Calculated properties

Ta$_{6}$PdPt (Pm$\bar{3}$) (uniaxial [111] strain of +1.6%, laterally clamped) was studied in PBEsol+DMFT, where its largest long-lived d-shell local moment in the paramagnetic state equals 0.021 μ_B, its largest equal-time local magnetic moment of any d shell equals 0.885 μ_B and its m*/m$_{band}$ equals 1.004. Within PBEsol+DMFT, ZrPd$_{2}$Al (P6$_{3}$/mmc) is found to have a largest long-lived d-shell local moment in the paramagnetic state of 0.000 μ_B, a largest equal-time local magnetic moment of any d shell of 0.776 μ_B and a m*/m$_{band}$ of 1.006. Within PBEsol+DMFT, WFeNi$_{6}$ (P4/mmm) (pressure: 7.5 GPa) is found to have a largest long-lived d-shell local moment in the paramagnetic state of 2.610 μ_B and a largest equal-time local magnetic moment of any d shell of 2.775 μ_B. Pb$_{4}$MnSe$_{2}$Te$_{3}$ (I4mm) (+2.4% biaxial strain in (001), no Poisson relaxation) was studied in PBEsol+DMFT (remark: not the ground state), where its largest long-lived d-shell local moment in the paramagnetic state equals 4.861 μ_B and its largest equal-time local magnetic moment of any d shell equals 4.876 μ_B. Ti$_{2}$ZrMoSe$_{8}$ (C2/m) was studied in PBEsol+DMFT, where its largest long-lived d-shell local moment in the paramagnetic state equals 1.181 μ_B and its largest equal-time local magnetic moment of any d shell equals 2.101 μ_B. Within PBEsol+DMFT, Zr$_{2}$CrMnCo$_{2}$ (Cmcm) (+3% (100) biaxial strain) is found to have a largest long-lived d-shell local moment in the paramagnetic state of 1.307 μ_B, a largest equal-time local magnetic moment of any d shell of 2.397 μ_B and a m*/m$_{band}$ of 1.827. ZrTiSi (P4/nmm) was studied in PBEsol+DMFT, where its largest long-lived d-shell local moment in the paramagnetic state equals 0.188 μ_B, its largest equal-time local magnetic moment of any d shell equals 1.637 μ_B and its m*/m$_{band}$ equals 1.133. Within PBEsol+DMFT, fcc rhodium (uniaxial strain ∥ [110]: +2%) is found to have a largest long-lived d-shell local moment in the paramagnetic state of 0.144 μ_B, a largest equal-time local magnetic moment of any d shell of 1.327 μ_B and a m*/m$_{band}$ of 1.232. Nb3Cu4 (I4/mmm) was studied in PBEsol+DMFT, where its largest long-lived d-shell local moment in the paramagnetic state equals 0.179 μ_B, its largest equal-time local magnetic moment of any d shell equals 1.796 μ_B and its m*/m$_{band}$ equals 1.156. Within PBEsol+DMFT, VS (Cmcm) is found to have a largest long-lived d-shell local moment in the paramagnetic state of 0.384 μ_B, a largest equal-time local magnetic moment of any d shell of 1.916 μ_B and a m*/m$_{band}$ of 1.441. Within PBEsol+DMFT, In1 Pd2 Pr1 (No. 225) is found to have a largest long-lived d-shell local moment in the paramagnetic state of 0.016 μ_B, a largest equal-time local magnetic moment of any d shell of 0.733 μ_B and a m*/m$_{band}$ of 1.011. Within PBEsol+DMFT, Mn$_{3}$B$_{2}$ (P4/mbm) (pressure: 6 GPa) is found to have a largest long-lived d-shell local moment in the paramagnetic state of 0.994 μ_B, a largest equal-time local magnetic moment of any d shell of 2.164 μ_B and a m*/m$_{band}$ of 2.316. CuTi$_{2}$Te$_{4}$ (C2/m) was studied in PBEsol+DMFT, where its largest long-lived d-shell local moment in the paramagnetic state equals 0.302 μ_B, its largest equal-time local magnetic moment of any d shell equals 1.616 μ_B and its m*/m$_{band}$ equals 1.270. Within PBEsol+DMFT, TaPd (Pm$\bar{3}$m) is found to have a largest long-lived d-shell local moment in the paramagnetic state of 0.030 μ_B, a largest equal-time local magnetic moment of any d shell of 0.844 μ_B and a m*/m$_{band}$ of 1.017. Cu$_{3}$Ni$_{3}$Sn$_{2}$ (Pm) was studied in PBEsol+DMFT, where its largest long-lived d-shell local moment in the paramagnetic state equals 0.067 μ_B, its largest equal-time local magnetic moment of any d shell equals 0.956 μ_B and its m*/m$_{band}$ equals 1.268. Within PBEsol+DMFT, CrRu$_{2}$Rh$_{6}$ (C2/m) (-1.2% (001) biaxial strain) is found to have a largest long-lived d-shell local moment in the paramagnetic state of 0.400 μ_B, a largest equal-time local magnetic moment of any d shell of 2.119 μ_B and a m*/m$_{band}$ of 1.235. Within PBEsol+DMFT, MnFe$_{2}$Sn (P4/mmm) (using the MnFe$_{2}$Al cell parameters) is found to have a largest long-lived d-shell local moment in the paramagnetic state of 2.719 μ_B and a largest equal-time local magnetic moment of any d shell of 3.048 μ_B. Mn2W3Sn (Cmmm) was studied in PBEsol+DMFT, where its largest long-lived d-shell local moment in the paramagnetic state equals 2.281 μ_B and its largest equal-time local magnetic moment of any d shell equals 2.888 μ_B. Within PBEsol+DMFT, Cr$_{3}$As$_{2}$O$_{8}$ (P$\bar{1}$) (remark: not the ground state) is found to have a largest long-lived d-shell local moment in the paramagnetic state of 3.911 μ_B and a largest equal-time local magnetic moment of any d shell of 3.962 μ_B. Within PBEsol+DMFT, ScNi$_{2}$Pt$_{2}$Au (Imm2) is found to have a largest long-lived d-shell local moment in the paramagnetic state of 0.230 μ_B, a largest equal-time local magnetic moment of any d shell of 1.033 μ_B and a m*/m$_{band}$ of 1.575. Cr$_{7}$Ir (P4/mmm) was studied in PBEsol+DMFT, where its largest long-lived d-shell local moment in the paramagnetic state equals 0.299 μ_B, its largest equal-time local magnetic moment of any d shell equals 2.017 μ_B and its m*/m$_{band}$ equals 1.295. Within PBEsol+DMFT, C$_{14}$H$_{6}$Mn$_{2}$O$_{6}$ (P$\bar{1}$) (pressure: 6 GPa) is found to have a largest long-lived d-shell local moment in the paramagnetic state of 0.053 μ_B and a largest equal-time local magnetic moment of any d shell of 1.649 μ_B. RbCrS$_{2}$O$_{8}$ (P$\bar{3}$) was studied in PBEsol+DMFT, where its largest long-lived d-shell local moment in the paramagnetic state equals 2.933 μ_B and its largest equal-time local magnetic moment of any d shell equals 3.067 μ_B. ZrV$_{3}$S$_{5}$Te$_{3}$ (P3m1) was studied in PBEsol+DMFT, where its largest long-lived d-shell local moment in the paramagnetic state equals 0.672 μ_B, its largest equal-time local magnetic moment of any d shell equals 1.943 μ_B and its m*/m$_{band}$ equals 1.552. Within PBEsol+DMFT, PtNiF$_{2}$ (R$\bar{3}$m) (+3.6% biaxial strain in (0001), no Poisson relaxation) is found to have a largest long-lived d-shell local moment in the paramagnetic state of 1.929 μ_B and a largest equal-time local magnetic moment of any d shell of 1.947 μ_B. Within PBEsol+DMFT, Fe$_{2}$NiSn$_{3}$ (Cmmm) is found to have a largest long-lived d-shell local moment in the paramagnetic state of 1.371 μ_B, a largest equal-time local magnetic moment of any d shell of 2.116 μ_B and a m*/m$_{band}$ of 3.386. Mg$_{2}$CoSn (P6$_{3}$/mmc) was studied in PBEsol+DMFT, where its largest long-lived d-shell local moment in the paramagnetic state equals 0.204 μ_B, its largest equal-time local magnetic moment of any d shell equals 1.322 μ_B and its m*/m$_{band}$ equals 1.374. Within PBEsol+DMFT, Cr$_{3}$FeCo$_{4}$ (I4/mmm) (+3% (001) biaxial strain) is found to have a largest long-lived d-shell local moment in the paramagnetic state of 1.228 μ_B, a largest equal-time local magnetic moment of any d shell of 2.125 μ_B and a m*/m$_{band}$ of 1.924. Within PBEsol+DMFT, V$_{4}$W (I4/m) is found to have a largest long-lived d-shell local moment in the paramagnetic state of 0.264 μ_B, a largest equal-time local magnetic moment of any d shell of 1.885 μ_B and a m*/m$_{band}$ of 1.275. Within PBEsol+DMFT, V4CoSe8 (C2/m) (on the lattice of Ti4CoSe8) is found to have a largest long-lived d-shell local moment in the paramagnetic state of 1.454 μ_B and a largest equal-time local magnetic moment of any d shell of 2.225 μ_B. Within PBEsol+DMFT, hcp nickel is found to have a largest long-lived d-shell local moment in the paramagnetic state of 0.334 μ_B, a largest equal-time local magnetic moment of any d shell of 1.042 μ_B and a m*/m$_{band}$ of 2.316. Within PBEsol+DMFT, NbZn$_{2}$Ge (P4/mmm) is found to have a largest long-lived d-shell local moment in the paramagnetic state of 0.115 μ_B, a largest equal-time local magnetic moment of any d shell of 1.728 μ_B and a m*/m$_{band}$ of 1.076.